First-principles data

At the r²SCAN level, potassium at an interstitial site in alpha-gallium oxide in R-3c, rhombohedral shows a Bader charge of the K atom (defect charge +1) of 0.68 e.